Calculated properties

- tetragonal AgBrCl₃Li₃ (space group I4mm), uniaxial strain ε = +2% along [110]: PBE+D3 calculated minimum direct band gap 3.522 eV
- tetragonal As₂GaIn₆P₅ (space group I4mm): GGA-PBEsol ΔH_f -0.02 eV atom⁻¹
- alpha-NaS (space group P-62m): GGA-PBEsol energy relative to the P63/mmc phase -0.28 meV per atom
- monoclinic AgFeLiTe₂ (space group C2/m): PET-OMat-S (machine-learned potential) (remark: not the ground state; without LO-TO splitting) highest optical phonon frequency at Γ 351 1/cm